compound  case  method  remark  result
Ni(acac) adsorbed on Ni(111)  acac: acetylacetonate  RPBE//rev-vdW-DF2  the same calculation in rev-vdW-DF2 missed its lab check  formation energy ΔE_f with respect to solid nickel and gaseous CH₄, H₂O and H₂ 6.61 eV
TiH adsorbate on the N/Ti-terminated TiN(100) facet  -  optB88-vdW//rev-vdW-DF2  the same calculation in rev-vdW-DF2 missed its lab check  E_f relative to Ti(s) and H₂(g) 1.40 eV
F at an interstitial site in a-InGaZnO₄  at a site where it rests at charge -1 as a fluoride ion, with F bonded to Ga at 2.02 Å, In at 2.22 Å, Zn at 2.29 Å, Fermi level at the conduction band minimum, against ½F2  HSE06  a learned potential made the glass; not checked against measurements; one site in one model  E^f (q = -1) -2.71 eV
adsorbed CH₃C(C)CH on Ru(0001) with preadsorbed CN at 2.0 per nm²  supercell area of 1.02 nm²  RPBE//rev-vdW-DF2  the same calculation in rev-vdW-DF2 missed its lab check on clean surfaces  formation energy (reference species: CH₄(g), H₂(g)) 4.36 eV; change in adsorption energy relative to the clean surface (positive = weaker binding) 0.06 eV
F interstitial in 1:3:6 (In:Ga:Zn) amorphous In-Ga-Zn oxide  fluoride site in the -1 state, cation–F distances 2.11 Å (Zn), 2.15 Å (In), 2.35 Å (Zn), E_F at the CB edge, vs. ½F₂  HISS  a learned potential made the glass; not checked against measurements; one site in one model  E^f (q = -1) -4.14 eV
N_O in amorphous In-Zn oxide (In:Zn = 2:1)  O site originally coordinated by two Zn (1.94, 2.03 Å) and two In (2.19, 2.20 Å), Fermi level at the CBM, relative to ½N₂ and ½O₂  DD-PBE0  a learned potential made the glass; not checked against measurements, and a related check on crystals missed; a single hole may be bound too weakly; one site in one model  E^f (q = 0) 4.81 eV
adsorbed acetylacetonato complex AlH(acac) on Rh(111)  acac: acetylacetonate  RPBE//rev-vdW-DF2  the same calculation in rev-vdW-DF2 missed its lab check  formation energy ΔE_f with respect to solid aluminum and gaseous CH₄, H₂O and H₂ 3.29 eV
CH on N-terminated ε-TaN(10-11)  -  rev-vdW-DF2  this method missed its lab check  formation energy (reference species: CH₄(g), H₂(g)) 0.24 eV
cyclo[CH(SiI)CHCHCHCH] adsorbed on Sc/Si-terminated ScSi(010) (axes c < a < b)  -  optB88-vdW//rev-vdW-DF2  the same calculation in rev-vdW-DF2 missed its lab check; some starts fell apart, so it may be short-lived  reaction energy of formation from gaseous HI, SiH₄, CH₄ and H₂ 3.61 eV
SiIOH on CsCl-structured RuSi(110), mixed Ru/Si termination  -  RPBE//rev-vdW-DF2  the same calculation in rev-vdW-DF2 missed its lab check  reaction energy of formation from gaseous H₂O, SiH₄, HI and H₂ -1.84 eV
SiHI adsorbed on Si-terminated IrSi(011) (axes b < a < c)  -  rev-vdW-DF2  this method missed its lab check  ΔE_form with SiH₄, HI and H₂ gases as the energy reference -2.48 eV
SiBr₃ adsorbate on Mo(321)  -  rev-vdW-DF2  this method missed its lab check; some starts fell apart, so it may be short-lived  ΔE_form with HBr, SiH₄ and H₂ gases as the energy reference -4.25 eV